Q: What does r2SCAN+U+rVV10 give for SrMn$_2$O$_4$ in I4$_1$/a?
A: The energy relative to competing phases is 29 meV/atom.

Task: estimate the r2SCAN+U result for CoAlO3 in R32.
Answer: energy relative to competing phases 37 meV/atom